[Ru(C3H4N2)(OH)(H2O)4]+ in water, octahedral, singlet, ligand bound by 1 ring N, protonated at ring N; ligand, in any protonation state: imidazole by B3LYP-D4/C-PCM with 12 explicit outer waters -> mean length of the bonds between Ru and the ligand's endocyclic N 2.034 Å, ⟨r(Ru–O_OH)⟩ 2.106 Å, average Ru–O distance to the coordinated water molecules 2.185 Å, H-bond count with outer waters (solute as donor) 9, no. of H-bonds accepted from outer H₂O 6
aqueous [Ru(C3H3NS)(H2O)5]³⁺ ion, octahedral, doublet, ligand bound by 1 ring N; ligand, in any protonation state: thiazole by B3LYP-D4/C-PCM with 12 explicit outer waters -> mean length of the bonds between Ru and the ligand's endocyclic N 2.043 Å, average Ru–O distance to the coordinated water molecules 2.062 Å, H-bond count with outer waters (solute as donor) 10, no. of H-bonds accepted from outer H₂O 0.00